Calculated properties

[r2SCAN+rVV10] In15BSb16 in Cm (remark: without spin-orbit coupling): calculated bandgap = 0.00 eV